We ran r2SCAN+rVV10 with HSE06 band edges on MoTe₂/PtSeTe bilayer (remark: this method failed a lab check: barrier for holes) and found that its band offset VBM(PtSeTe) − VBM(MoTe₂) is 0.301 eV. When monoclinic Te₂O₅ (001) on a rhombohedral NaScO₂ (0001) substrate is calculated with r2SCAN+rVV10 with HSE06 band edges, the band offset VBM(Te₂O₅) − VBM(NaScO₂) is 0.09 eV and the band offset CBM(Te₂O₅) − CBM(NaScO₂) is -2.36 eV. We ran DFT-r2SCAN on a Nb₃Rh/AlGaAs₂ (110) Schottky contact and found that its interface energy is 0.75 J/m2. We ran r2SCAN with HSE06 band edges on a ScSe/O-terminated diamond (001) Schottky contact (remark: this method failed its lab check) and found that its electron barrier height is 2.89 eV and its hole barrier height is 2.40 eV. We ran DFT-r2SCAN on an amorphous Y₀.₇Si₀.₃O₁.₆₅ gate dielectric on 1L MoS₂ (remark: a learned potential made the glass; this method failed its lab check) and found that its ρ (insulator) is 4.330 g/cc and its electronic contribution to the insulator's dielectric constant is 3.310. We ran r2SCAN+rVV10 on Mo₀.₅W₀.₅Te₂/MoTeS bilayer and found that its binding energy Eb is 18.03 meV Å⁻², its interlayer distance is 3.564 angstrom and its interface dipole (ID) is -0.22 eV. We ran r2SCAN+rVV10 with HSE06 band edges on ThO₂ (111) (fluorite type) covered by Rh (111) and found that its electron barrier height is 3.01 eV. When AlF₃ (10−10) (rhombohedral trifluoride type) covered by RuAl (110) is calculated with r2SCAN+rVV10, the interfacial distance is 2.14 angstrom.